Simulation summary

Crystal & Space group & Functional & Calculated band gap [eV] \\
\hline
Gd1 Np1 O6 Ra2 & Fm3̄m & HSE06 & 3.07 \\
Cd1 K2 Rb2 Sb2 & R3̄m & HSE06 & 1.34 \\